Simulation summary

| compound | system | theory | remark | ⁷⁵As isotropic hyperfine coupling constant a_iso [MHz] | axial hyperfine interaction parameter b for ⁷⁵As (where A∥ = a + 2b) [MHz] |
|---|---|---|---|---|---|
| gallium arsenide | Si–H defect pair (Si_{Ga}–Hᵢ), charge +1, spin 1/2, about C3v symmetry, nucleus: As with 4 Ga at 2.44 to 2.45 Å, 8.5 Å from the atom with the most spin, mean of 3 alike | DD-PBE0 on HSE06 geometries | this charge is never the stable one; the isotropic part lacks core polarization | 16.4 | 2.50 |